Calculated properties

Q: What does r2SCAN meta-GGA give for Ta6Nb3Pt (space group P21/m)?
A: The field gradient Vzz (Pt) is 8.76 ×10²¹ V/m² and the field gradient's asymmetry (Pt) is 0.05.

Task: estimate the r2SCAN with HSE06 band edges result for In(i) in In3GaO6 (space group Ia-3, cubic) (in the growth regime where the defect forms most readily).
Answer: formation energy with Fermi level at valence band top (charge +2) -1.50 eV

Task: estimate the r2SCAN with HSE06 band edges result for Mg(In) in In(SeO3)(OH) (space group P-1, triclinic) (2i site at (0.31, 0.69, 0.49), under the growth conditions most favorable for the defect) (remark: further charges may be stable).
Answer: formation energy with Fermi level in mid gap 0.40 eV

Task: estimate the r2SCAN meta-GGA result for YRhPt2Ge2 (space group P-3m1, trigonal).
Answer: field gradient Vzz (Pt) 4.85 ×10²¹ V/m² and field gradient's asymmetry (Pt) 0.00

Task: estimate the HSE06 hybrid DFT result for Fe2OsCl8 (space group P-1).
Answer: calculated band gap 1.31 eV

Q: What does r2SCAN + spin-orbit coupling give for Co3RhIr2 (space group P21/m)?
A: The magnetic anisotropy constant is 5.13 MJ/m³, the magnetic anisotropy energy is 0.82 meV per magnetic atom, the magnetic anisotropy field is 11 T, the magnetic hardness parameter is 2.07 and the bound on the energy product is 299 kJ/m³.

Q: What does r2SCAN meta-GGA give for Lu(CH3ON)2(HCO2)3 (space group C2, monoclinic)?
A: The rms displacement along one axis at 298 K (N) is 0.167 Å, the rms displacement along one axis at 298 K (H) is 0.243 Å, the rms displacement along one axis at 298 K (Lu) is 0.091 Å, the rms displacement along one axis at 298 K (C) is 0.134 Å and the rms displacement along one axis at 298 K (O) is 0.138 Å.

Task: estimate the r2SCAN meta-GGA result for Ba2CaPd3O6 (space group Fmmm, orthorhombic) (absolute temperature 300 K).
Answer: frequency below which heat is carried (50%) 153 cm-1 and frequency below which heat is carried (90%) 259 cm-1

Q: What does r2SCAN + spin-orbit coupling give for AgCrHfS4 (space group Imma)?
A: The magnetic anisotropy energy is 0.029 meV per magnetic atom.

Task: estimate the r2SCAN meta-GGA result for NiIr2Pt (space group I-4m2, tetragonal).
Answer: Curie Weiss temperature 147 K

Q: What does r2SCAN + spin-orbit coupling give for Fe2NiB (space group Pnma, orthorhombic)?
A: The orbital moments (spins along c, Fe) is 0.044 μB, the orbital moments (spins along c, B) is -0.002 μB, the orbital moments (spins along a, Fe) is 0.046 μB and the orbital moments (spins along a, B) is -0.001 μB.

Task: estimate the r2SCAN with HSE06 band edges result for Al on Si's site in La4SiO8 (space group Pnma) (in the growth that favours it most) (remark: further charges may be stable).
Answer: formation energy with Fermi level in mid gap -0.55 eV

Task: estimate the HSE06 + spin-orbit coupling result for holes in Al2GeO5 (space group Cmcm, orthorhombic).
Answer: Seebeck coefficient at 300 K (doping 1e+18 per cm³) 722 μV/K, Seebeck coefficient at 300 K (doping 1e+19 per cm³) 525 μV/K, Seebeck coefficient at 300 K (doping 1e+20 per cm³) 336 μV/K and Seebeck coefficient at 300 K (doping 1e+21 per cm³) 182 μV/K

Q: What does r2SCAN meta-GGA give for La6N4Te (space group Cmcm, orthorhombic)?
A: The energy above hull is 42 meV/atom, the cohesive energy is 5.53 eV/atom, the states at Fermi level is 0.25 per eV per atom, the unenhanced Sommerfeld coefficient is 6.4 mJ/(mol K²), the density is 6.87 g/cm³ and the formation energy with spin-orbit coupling is -1.435 eV/atom.

Q: What does r2SCAN with HSE06 band edges give for substitutional vanadium on the gallium site in ZnInGaO4 (space group R3m, rhombohedral) (in the growth regime where the defect forms most readily)?
A: The formation energy with Fermi level in mid gap is -0.81 eV.

Q: What does r2SCAN + spin-orbit coupling give for W3Te2Se4 (space group P-6m2, hexagonal) (remark: The undoped crystal's own electrons and holes change the coefficient by 10 μV/K or more up to 10¹⁸ per cm³ at 600 K and up to 10¹⁹ at 900 K, and the second set's often at heavier doping and lower temperature too. Those values, of which some even have their sign reversed, hang on the gap, and on giving electrons and holes the same relaxation time. r2SCAN usually makes a gap too narrow. HSE06 gives these bands a gap of 0.77 eV)?
A: The undoped Seebeck coefficient with scattering by density of states (900 K) is 0 μV/K.

Q: What does r2SCAN + spin-orbit coupling give for CrMn2Ru (space group P4/mmm, tetragonal)?
A: The magnetic anisotropy constant is 0.44 MJ/m³, the magnetic anisotropy energy is 0.050 meV per magnetic atom, the magnetic anisotropy field is 1.3 T, the magnetic hardness parameter is 0.86 and the bound on the energy product is 149 kJ/m³.

Q: What does r2SCAN + spin-orbit coupling give for GeNb2O6 (space group Cc, monoclinic)?
A: The undoped Seebeck coefficient (900 K) is 139 μV/K.

Q: What does r2SCAN meta-GGA give for Sc4PtCu2Ag (space group R-3m)?
A: The field gradient Vzz (Pt) is 4.14 ×10²¹ V/m² and the field gradient's asymmetry (Pt) is 0.00.

Q: What does r2SCAN meta-GGA give for the 193Ir Mössbauer spectrum of CeIr2B2 (space group Fddd, orthorhombic)?
A: The quadrupole splitting (Ir) is 3.51 mm/s, the field gradient Vzz (Ir) is 21.8 ×10²¹ V/m² and the field gradient's asymmetry (Ir) is 0.52.

Q: What does r2SCAN+rVV10 with HSE06 band edges give for α-BiNbO4 (110) covered by cubic Ca3SnO (110) (remark: this method missed its lab check)?
A: The conduction offset (film less substrate) is -0.61 eV.

Q: What does r2SCAN + spin-orbit coupling give for TaNi9In2 (space group P4/mmm, tetragonal)?
A: The magnetic anisotropy constant is 0.0094 MJ/m³ and the magnetic anisotropy energy is 0.0022 meV per magnetic atom.

Q: What does r2SCAN meta-GGA give for Ca11Al14O32 (space group C2, monoclinic)?
A: The refractive indices for light polarised (at θ = 79° from z and φ = 180° from x) is 1.594 and the refractive indices for light polarised (at θ = 11° from z and φ = 0° from x) is 1.604.

Task: estimate the HSE06 + spin-orbit coupling result for Y3Rh9Sn3Si2 (space group P-62m, hexagonal).
Answer: undoped Seebeck coefficient (a, 300 K) 4 μV/K, undoped Seebeck coefficient (a, 600 K) 4 μV/K, undoped Seebeck coefficient (a, 900 K) 4 μV/K, undoped Seebeck coefficient (c, 300 K) -6 μV/K and undoped Seebeck coefficient (c, 600 K) -11 μV/K

Task: estimate the r2SCAN+rVV10 result for BaO (001) (rock salt structure) covered by In (101).
Answer: spacing 2.98 Å

Q: What does r2SCAN meta-GGA give for Ba2Au4In2Al (space group I4/mmm, tetragonal)?
A: The field gradient Vzz (Au) is -27.4 ×10²¹ V/m² and the field gradient's asymmetry (Au) is 0.25.

Task: estimate the r2SCAN with HSE06 band edges result for Zr(Sc) in wolframite-type ScNbO4 (remark: further charges may be stable).
Answer: transition level below conduction band (+1/0) 0.62 eV

Task: estimate the MS2 result for blue gold (AuIn2).
Answer: bulk modulus 77 GPa

Q: What does r2SCAN meta-GGA give for the 197Au Mössbauer spectrum of Cs6Rb2Au2O (space group C2/m, monoclinic)?
A: The quadrupole splitting (Au) is -0.59 mm/s, the field gradient Vzz (Au) is -5.54 ×10²¹ V/m² and the field gradient's asymmetry (Au) is 0.09.

Task: estimate the r2SCAN meta-GGA result for Ba2NiPtO6 (space group Fm-3m).
Answer: Curie Weiss temperature 293 K

Q: What does r2SCAN meta-GGA give for Cs3(B12H12)I (space group R-3m, rhombohedral) (absolute temperature 300 K)?
A: The lattice thermal conductivity (a) is 0.36 W/(m K), the lattice thermal conductivity (b) is 0.36 W/(m K) and the lattice thermal conductivity (c) is 0.37 W/(m K).

Task: estimate the r2SCAN meta-GGA result for BaAu4Ga4 (space group P42/nmc).
Answer: field gradient Vzz (Au) -10.4 ×10²¹ V/m² and field gradient's asymmetry (Au) 0.20